DFT results

Compound	System	Functional	Remark	⁹¹Zr anisotropic hyperfine coupling constant b (A∥ = a + 2b) [MHz]
m-zirconium dioxide	defect pair of a N-for-O substitution and H in an interstitial position (N_O–H_i), charge +1, spin 1/2, on the O site with 3 Zr at a mean 2.09 Å, about C1 symmetry, nucleus: Zr with 6 O at 2.10 to 2.22 Å, 1 N at 2.22 Å and 1 H at 2.38 Å, 2.22 Å from the atom with the most spin	r2SCAN on HSE06 geometries	this charge is never the stable one; the isotropic part lacks core polarization; in a test radical the isotropic part was over 25% off the all-electron value	-1.48